Computed values

Co diffusion along the Σ5 (001) twist grain boundary in fcc Cu was studied in RPBE (remark: the same calculation in r2SCAN missed its lab check), where its E_m of the substitutional Co–Cu vacancy pair along [310] equals 0.29 eV, its E_m of the substitutional Co–Cu vacancy pair along [-130] equals 0.29 eV, its Co interstitial(cy) migration barrier along [310] equals 0.23 eV and its Co interstitial(cy) migration barrier along [-130] equals 0.23 eV.